Calculated properties

With RPBE + transition-state theory with a kT/h prefactor, we obtain for a near-interface Ge dangling bond with two Si and one Ge back-bonds at SiO2 on strain-relaxed Si0.5Ge0.5(001) (1.4 Å into the Si0.5Ge0.5 from interface 1, total charge 0, reaction: Ge-F + H2O → Ge-OH + HF) (remark: one path at one site in one model; not checked against measurements) a log10 of the zero-point-corrected forward rate per second (at 125 °C) of 1.5, a log10 of the zero-point-corrected forward rate per second (at 400 °C) of 6.4, a log10 of the zero-point-corrected reverse rate per second (at 125 °C) of 4.2 and a log10 of the zero-point-corrected reverse rate per second (at 400 °C) of 8.0.
Calculations on a regular Si–O bond near the SiO2/GaN interface on the polar faces (1.4 Å into the amorphous SiO2 from interface 2, the N face, (000-1), of GaN against SiO2, total charge 0, reaction: Si-O + H2 → Si-H + H-O) with HISS + transition-state theory with a kT/h prefactor (remark: one path at one site in one model; the bonds that change differ from those named; may include a change elsewhere in the stack; not checked against measurements) yield a log10 of the zero-point-corrected forward rate per second (at 125 °C) of -29.4, a log10 of the zero-point-corrected forward rate per second (at 400 °C) of -11.9, a log10 of the zero-point-corrected reverse rate per second (at 125 °C) of -6.1 and a log10 of the zero-point-corrected reverse rate per second (at 400 °C) of 1.9.
With HSE06 + transition-state theory with a kT/h prefactor, we obtain for a near-interface O vacancy at Al2O3 on cation-terminated In0.5Ga0.5As(001) (2.0 Å into the amorphous Al2O3 from interface 1, the upper cation-terminated (001) face of In0.5Ga0.5As against Al2O3, total charge +2, reaction: H in the O vacancy + H on a nearby anion → the vacancy + H2) (remark: one path at one site in one model; not checked against measurements) a log10 of the zero-point-corrected forward rate per second (at 125 °C) of -5.5, a log10 of the zero-point-corrected forward rate per second (at 400 °C) of 2.3, a log10 of the zero-point-corrected reverse rate per second (at 125 °C) of 0.0 and a log10 of the zero-point-corrected reverse rate per second (at 400 °C) of 5.5.
Calculations on an O vacancy near the interface of SiO2 on polar 4H-SiC surfaces (5.6 Å into the amorphous SiO2 from interface 2, the C face, (000-1), of 4H-SiC against SiO2, total charge 0, reaction: Si-Si + H2 → Si-H + H-Si) with RPBE + transition-state theory with a kT/h prefactor (remark: one path at one site in one model; not checked against measurements) yield a log10 of the zero-point-corrected forward rate per second (at 125 °C) of -21.4, a log10 of the zero-point-corrected forward rate per second (at 400 °C) of -7.1, a log10 of the zero-point-corrected reverse rate per second (at 125 °C) of -19.5 and a log10 of the zero-point-corrected reverse rate per second (at 400 °C) of -6.0.
With HSE06 + transition-state theory with a kT/h prefactor, we obtain for an O vacancy near where Al2O3 meets the (0001) face of 4H-SiC (0.8 Å into the amorphous Al2O3 from interface 1, the Si face, (0001), of 4H-SiC against Al2O3, total charge +2, reaction: H in the O vacancy + H on a nearby anion → the vacancy + H2) (remark: one path at one site in one model; not checked against measurements) a log10 of the zero-point-corrected forward rate per second (at 125 °C) of 4.3, a log10 of the zero-point-corrected forward rate per second (at 400 °C) of 8.1, a log10 of the zero-point-corrected reverse rate per second (at 125 °C) of 8.6 and a log10 of the zero-point-corrected reverse rate per second (at 400 °C) of 10.6.
Calculations on an N DB with two Si back bonds near the Si3N4/Al0.25Ga0.75N interfaces on the polar faces (2.4 Å into the amorphous Si3N4 from interface 2, the N face, (000-1), of Al0.25Ga0.75N against Si3N4, total charge 0, reaction: N-H + H′2 → N-H′ + HH′) with r²SCAN+rVV10 + transition-state theory with a kT/h prefactor (remark: one path at one site in one model; an end point may not be fully relaxed; more than one step, with one saddle converged; not checked against measurements) yield a log10 of the zero-point-corrected forward rate per second (at 125 °C) of -1.7 and a log10 of the zero-point-corrected forward rate per second (at 400 °C) of 4.5.
With LC-ωPBE + transition-state theory with a kT/h prefactor, we obtain for a Ge dangling bond with two Ge and one Si back-bond near the SiO2/Si0.25Ge0.75(001) interface, the Si0.25Ge0.75 relaxed (0.5 Å into the Si0.25Ge0.75 from interface 2, total charge 0, reaction: Ge• + NH3 → Ge-NH2 + H) (remark: one path at one site in one model; the bonds that change differ from those named; the released atom ends up bonded, not free; an end point may not be fully relaxed; the reactants have a lower arrangement; not checked against measurements) a log10 of the zero-point-corrected forward rate per second (at 125 °C) of 5.3 and a log10 of the zero-point-corrected forward rate per second (at 400 °C) of 8.6.
With HISS + transition-state theory with a kT/h prefactor, we obtain for an O vacancy near the interface of SiO2 on Si(110) (5.0 Å into the amorphous SiO2 from interface 1, total charge 0, reaction: Si-Si + H2 → Si-H + H-Si) (remark: one path at one site in one model; not checked against measurements) a log10 of the zero-point-corrected forward rate per second (at 125 °C) of -15.0, a log10 of the zero-point-corrected forward rate per second (at 400 °C) of -3.4, a log10 of the zero-point-corrected reverse rate per second (at 125 °C) of -22.5 and a log10 of the zero-point-corrected reverse rate per second (at 400 °C) of -7.8.
With r²SCAN + transition-state theory with a kT/h prefactor, we obtain for a normal Si-Si bond near the interface between SiO2 and Si0.75Ge0.25(001) strained to the Si lattice constant (1.6 Å into the Si0.75Ge0.25 from interface 1, total charge 0, reaction: Si-Si + H2S → Si-SH + H-Si) (remark: one path at one site in one model; an end point may not be fully relaxed; more than one step, with one saddle converged; the reactants have a lower arrangement; not checked against measurements) a log10 of the zero-point-corrected forward rate per second (at 125 °C) of -12.4 and a log10 of the zero-point-corrected forward rate per second (at 400 °C) of -1.8.
With HSE06+D3(BJ) + transition-state theory with a kT/h prefactor, we obtain for an O dangling bond (backed by one Al) near the interface of amorphous Al2O3 on monolayer WSe2 (1.1 Å into the amorphous Al2O3 from interface 2, total charge 0, reaction: O-H + H′2 → O-H′ + HH′) (remark: one path at one site in one model; not checked against measurements) a log10 of the zero-point-corrected forward rate per second (at 125 °C) of -10.5, a log10 of the zero-point-corrected forward rate per second (at 400 °C) of -0.7, a log10 of the zero-point-corrected reverse rate per second (at 125 °C) of -10.5 and a log10 of the zero-point-corrected reverse rate per second (at 400 °C) of -0.7.
With r²SCAN+rVV10 + transition-state theory with a kT/h prefactor, we obtain for a germanium dangling bond back-bonded to three oxygen atoms near the interface of GeO2 with Ge(001) (3.7 Å into the amorphous GeO2 from interface 2, total charge 0, reaction: Ge• + H2O → Ge-OH + H) (remark: one path at one site in one model; the released atom ends up bonded, not free; the reactants have a lower arrangement; not checked against measurements) a log10 of the zero-point-corrected forward rate per second (at 125 °C) of -5.5 and a log10 of the zero-point-corrected forward rate per second (at 400 °C) of 2.3.
Calculations on regular O site near the interface between amorphous InGaZnO4 and amorphous SiO2 on top of it, model 2 (2.9 Å into the amorphous SiO2 from interface 1, total charge +1, reaction: O-H → H on another O, sought towards the channel's middle) with r²SCAN + transition-state theory with a kT/h prefactor (remark: one path at one site in one model; only one step of a longer route, starting from an intermediate; not checked against measurements) yield a log10 of the zero-point-corrected forward rate per second (at 125 °C) of 4.7, a log10 of the zero-point-corrected forward rate per second (at 400 °C) of 8.3, a log10 of the zero-point-corrected reverse rate per second (at 125 °C) of -10.4 and a log10 of the zero-point-corrected reverse rate per second (at 400 °C) of -0.6.
With HISS + transition-state theory with a kT/h prefactor, we obtain for a dangling-bond center Ga2Al≡As• near the interface between Al2O3 and an As-terminated GaAs(001) substrate (1.0 Å into the GaAs from interface 2, the lower As-terminated (001) face of GaAs against Al2O3, total charge 0, reaction: As• + NH3 → As-NH2 + H) (remark: one path at one site in one model; the released atom ends up bonded, not free; not checked against measurements) a log10 of the zero-point-corrected forward rate per second (at 125 °C) of -3.2, a log10 of the zero-point-corrected forward rate per second (at 400 °C) of 3.6, a log10 of the zero-point-corrected reverse rate per second (at 125 °C) of -6.8 and a log10 of the zero-point-corrected reverse rate per second (at 400 °C) of 1.5.
With r²SCAN + transition-state theory with a kT/h prefactor, we obtain for a Si dangling bond (backed by two Si and one O) near the interface of Al2O3 on Si(001) (0.6 Å into the Si from interface 2, the lower (001) face of Si against Al2O3, total charge 0, reaction: Si-H + H2O → Si-OH + H2) (remark: one path at one site in one model; not checked against measurements) a log10 of the zero-point-corrected forward rate per second (at 125 °C) of -2.2, a log10 of the zero-point-corrected forward rate per second (at 400 °C) of 4.2, a log10 of the zero-point-corrected reverse rate per second (at 125 °C) of -5.5 and a log10 of the zero-point-corrected reverse rate per second (at 400 °C) of 2.2.
Calculations on a regular Si-O bond near the interface of Si4O5N2 on Si(001) (1.3 Å into the Si from interface 2, total charge 0, reaction: Si-O + H2 → Si-H + H-O) with HSE06 + transition-state theory with a kT/h prefactor (remark: one path at one site in one model; not checked against measurements) yield a log10 of the zero-point-corrected forward rate per second (at 125 °C) of -1.6, a log10 of the zero-point-corrected forward rate per second (at 400 °C) of 4.6, a log10 of the zero-point-corrected reverse rate per second (at 125 °C) of 0.4 and a log10 of the zero-point-corrected reverse rate per second (at 400 °C) of 5.7.
With HISS + transition-state theory with a kT/h prefactor, we obtain for a near-interface oxygen vacancy in the a-Al2O3/ZnO(11-20) stack (3.8 Å into the ZnO from interface 1, total charge +2, reaction: H in the O vacancy + H on a nearby anion → the vacancy + H2) (remark: one path at one site in one model; not checked against measurements) a log10 of the zero-point-corrected forward rate per second (at 125 °C) of -13.5, a log10 of the zero-point-corrected forward rate per second (at 400 °C) of -2.5, a log10 of the zero-point-corrected reverse rate per second (at 125 °C) of 5.4 and a log10 of the zero-point-corrected reverse rate per second (at 400 °C) of 8.7.